First-principles data

According to r2SCAN+rVV10, 2H-WS2 (P63/mmc) with Tc on 4.17% of the W sites (7.7×10²⁰ cm⁻³) (bulk layered crystal, periodic array of neutral dopants, at the undoped r2SCAN+rVV10 lattice, site symmetry mm2) (remark: not checked against measurements; another form is close in energy, and other methods may prefer it) has a mean Δa/a0 (free cell) of -0.010 %, a relative c-axis expansion expected on cell optimization of -0.077 %, a lattice strain ε⊥c for an unconstrained cell of 0.024 %, a doping-induced linear strain coefficient β (ε = βN) of -0.13 Å3 and a theoretical change in Eg due only to the lattice strain from the dopants of -0.004 eV.

At the DFT-LDA level, the 8-formula-unit CaTiO₃ perovskite supercell with 1 Nd substituted for Ca and 1 Al for Ti (single quasirandom supercell with P1 symmetry at zero stress, pseudocubic axes a, b, c from shortest to longest) (remark: not checked against measurements; the perovskite cell's tilts and polarity may come from its cation order; includes local shifts around the defects) shows a mean Ti polar displacement along the a axis of 0.003 Å, an average polar displacement of Ti along b of 0.000 Å and an average polar shift of Ti in the c direction of 0.016 Å.